Task: estimate the r2SCAN with the gap of HSE06, with independent particles result for InTaO₃ (space group C2/m).
Answer: maximum principal long-wavelength index of refraction 2.35 and single-oscillator energy E_0 5.1 eV

Q: What does r2SCAN with the gap of HSE06, with independent particles give for HfTe3O8 (space group Ia-3)?
A: The maximum principal long-wavelength index of refraction is 2.02 and the single-oscillator energy E_0 is 8.5 eV.

Q: What does r2SCAN with the gap of HSE06, with independent particles give for zirconium orthosilicate (space group I4₁/amd)?
A: The maximum principal long-wavelength index of refraction is 1.93 and the single-oscillator energy E_0 is 11.2 eV.

Q: What does r2SCAN with the gap of HSE06, with independent particles give for CaBi₂Te₄ (space group R3̄m)?
A: The maximum principal long-wavelength index of refraction is 3.66 and the single-oscillator energy E_0 is 3.1 eV.

Task: estimate the r2SCAN with the gap of HSE06, with independent particles result for wolframite-type scandium orthotantalate.
Answer: maximum principal long-wavelength index of refraction 2.12 and single-oscillator energy E_0 9.3 eV

Task: estimate the r2SCAN+rVV10 with the gap of HSE06, with independent particles result for Ba₂TiS₄ (space group Pnma).
Answer: maximum principal long-wavelength index of refraction 2.38 and single-oscillator energy E_0 5.7 eV

Q: What does r2SCAN with the gap of HSE06, with independent particles give for Sr₂ScTaO₆ (space group P2₁/c)?
A: The maximum principal long-wavelength index of refraction is 2.01 and the single-oscillator energy E_0 is 9.5 eV.

Task: estimate the r2SCAN with the gap of HSE06, with independent particles result for ilmenite cadmium metastannate (space group R3̄).
Answer: maximum principal long-wavelength index of refraction 1.99 and single-oscillator energy E_0 8.6 eV

Task: estimate the r2SCAN+rVV10 with the gap of HSE06, with independent particles result for In₂SiS₃ (space group P1̄).
Answer: maximum principal long-wavelength index of refraction 2.99 and single-oscillator energy E_0 3.9 eV

Task: estimate the r2SCAN+rVV10 with the gap of HSE06, with independent particles result for SrGa₂As₂ (space group P2₁/c).
Answer: maximum principal long-wavelength index of refraction 3.49 and single-oscillator energy E_0 3.5 eV

Q: What does r2SCAN with the gap of HSE06, with independent particles give for alpha-bismuth trioxide?
A: The maximum principal long-wavelength index of refraction is 2.39 and the single-oscillator energy E_0 is 6.7 eV.

Q: What does r2SCAN with the gap of HSE06, with independent particles give for Ga₂AlTe₃ (space group C2/m)?
A: The maximum principal long-wavelength index of refraction is 2.76 and the single-oscillator energy E_0 is 4.8 eV.

Task: estimate the r2SCAN with the gap of HSE06, with independent particles result for Li₃MoN₃ (space group Cmc2₁).
Answer: maximum principal long-wavelength index of refraction 2.39 and single-oscillator energy E_0 6.0 eV

Q: What does r2SCAN with the gap of HSE06, with independent particles give for BEL (space group C2/c)?
A: The maximum principal long-wavelength index of refraction is 2.01 and the single-oscillator energy E_0 is 10.6 eV.

Task: estimate the r2SCAN with the gap of HSE06, with independent particles result for SrLaAl₃O₇ (space group Cmm2).
Answer: maximum principal long-wavelength index of refraction 1.74 and single-oscillator energy E_0 11.4 eV

Task: estimate the r2SCAN with the gap of HSE06, with independent particles result for elemental silicon.
Answer: maximum principal long-wavelength index of refraction 3.26 and single-oscillator energy E_0 4.8 eV

Task: estimate the r2SCAN+rVV10 with the gap of HSE06, with independent particles result for SbSe2 (space group C2/m).
Answer: maximum principal long-wavelength index of refraction 4.03 and single-oscillator energy E_0 2.7 eV

Q: What does r2SCAN with the gap of HSE06, with independent particles give for NaTaN2 (space group R-3m)?
A: The maximum principal long-wavelength index of refraction is 2.89 and the single-oscillator energy E_0 is 5.0 eV.

Task: estimate the r2SCAN with the gap of HSE06, with independent particles result for MgTeO4 (space group P21/c).
Answer: maximum principal long-wavelength index of refraction 1.91 and single-oscillator energy E_0 10.2 eV

Q: What does r2SCAN with the gap of HSE06, with independent particles give for Ca₂AlNbO₆ (space group P2₁/c)?
A: The maximum principal long-wavelength index of refraction is 2.03 and the single-oscillator energy E_0 is 9.1 eV.

Q: What does r2SCAN+rVV10 with the gap of HSE06, with independent particles give for Zn₄TeSe₂S (space group I4̄2m)?
A: The maximum principal long-wavelength index of refraction is 2.51 and the single-oscillator energy E_0 is 5.8 eV.